Q: What does r2SCANh give for rhombohedral Ca₂SnC₆O₆N₆ in R3̄, No. 148?
A: The electronic permittivity is 3.62, the lowest optical vibration at Γ is -69 cm⁻¹ and the highest vibration at Γ, with the longitudinal shift is 1616 cm⁻¹.

Task: estimate the r2SCAN meta-GGA result for Ag3Ge15O26 in Pm.
Answer: net magnetic moment 0.0 μB/atom

Task: estimate the r2SCAN+rVV10 result for orthorhombic FeSeS in Pbca, No. 61.
Answer: shear modulus 120 GPa and Young's modulus 281 GPa

Q: What does HSE06 hybrid DFT give for LiH in Fm-3m?
A: The theoretical band gap is 4.0 eV.